[DFT (PBEsol)] S at the asymmetric 61.9° grain boundary (1 -5 5)/(-7 -1 1) (Σ17) in fluorite CoSi2, lowest arrangement found, 3.96 solute atoms per nm² (remark: not checked against measurements; the solute changed the boundary's structure; counted from an added atom in the bulk, though it's lower there on a host's site): segregation energy from an interstitial site in bulk CoSi2 (negative if bound) (mean per solute atom) = -1.17 eV